Calculated properties

Formula  Space group  Method  Remark  Result
Ir3RuTe8  R-3  DFT-PBEsol  -  calculated band gap 0.0 eV
CsMg4SbAs2  P4/mmm  mBEEF  doubtful  mean electron effective mass 0.38 electron masses
TaPt5  P-62m  DFT (r2SCAN)  -  density of states within about 0.2 eV of the Fermi level 0.654 states/eV per atom
VWIn  P3m1  PBEsol+DMFT  -  largest lasting moment of a d shell in the paramagnet 0.063 μB; largest instantaneous moment of a d shell 1.820 μB; mass enhancement of the quasiparticles 1.190